[r²SCAN] CdZnS2 (P-4m2), neutral S vacancy, 32-atom cell, from the pure elements: formation energy = 2.99 eV
[GGA-PBE] TaCu (#166), neutral Cu_Ta, supercell of 32 atoms, under copper-rich conditions: formation energy = 0.43 eV